First-principles data

## chalcopyrite BeGeN<sub>2</sub>
r²SCAN results
field gradient Vzz (Be): -0.039 ×10²¹ V/m²
field gradient's asymmetry (Be): 0.00
quadrupole coupling size (Be): 0.050 MHz
highest NQR line (Be): 0.025 MHz
field gradient Vzz (Ge): -0.25 ×10²¹ V/m²
field gradient's asymmetry (Ge): 0.00

## rubidium lanthanum promethium sulfide Rb<sub>3</sub>LaPm<sub>2</sub>S<sub>6</sub> (space group C2/m)
r2SCAN+rVV10 results
electron mass (along b): 0.55 m_e
electron mass (at 3° from a): 0.56 m_e
electron mass (at 3° from the normal to the ab plane): 0.70 m_e

## manganese vanadium sulfide Mn<sub>2</sub>VS<sub>6</sub> (space group C2/m)
r2SCAN+rVV10 results
net moment: 0.00 μB/atom

## palladium silver antimonide Pd<sub>6</sub>AgSb (space group P4/mmm)
r²SCAN results
electrons per atom (filled shells, Pd 4d): 9.4
band centre from the Fermi level (filled shells, Pd 4d): -2.49 eV
electrons per atom (filled shells, Ag 4d): 9.8
band centre from the Fermi level (filled shells, Ag 4d): -4.31 eV
electrons per atom (filled shells, Sb 5s): 1.6
band centre from the Fermi level (filled shells, Sb 5s): -9.88 eV

## nickel platinum oxide NiPtO<sub>4</sub> (space group Cmmm)
HSE06 results
calculated band gap: 0.45 eV

## Ba<sub>2</sub>MgMo<sub>4</sub>O<sub>22</sub>Se<sub>4</sub> (space group P1)
HSE06 results
calculated band gap: 1.97 eV

## Sc<sub>10</sub>Ge<sub>4</sub>N<sub>3</sub> (space group I4/mmm)
r²SCAN results
absorption of a small sphere in water (400 to 700 nm): 15 μm²/μm³
absorption of a small sphere in water (700 to 1350 nm): 8.6 μm²/μm³

## Ru5PtAl6 (space group Immm)
r²SCAN results
absorption of a small sphere in water (400 to 700 nm): 19 μm²/μm³
absorption of a small sphere in water (700 to 1350 nm): 11 μm²/μm³

## MgCuAuIn (space group F-43m)
r²SCAN results
states at Fermi level with spin-orbit coupling: 0.23 per eV per atom

## SrCaZnAsP (space group Cmc21)
r²SCAN results
elastic constant (C44): 32.3 GPa
elastic constant (C55): 40.9 GPa
elastic constant (C66): 46.1 GPa

## barium nickel fluoride BaNiF<sub>4</sub> (space group Cmc2<sub>1</sub>)
r2SCAN+U results
elastic constant (C44): 21.0 GPa
elastic constant (C55): 45.2 GPa
elastic constant (C66): 29.2 GPa

## Ti3PSe3 (space group I4132)
r²SCAN results
nearest neighbours (Ti–P): 2.43 Å
nearest neighbours (Ti–Se): 2.57 Å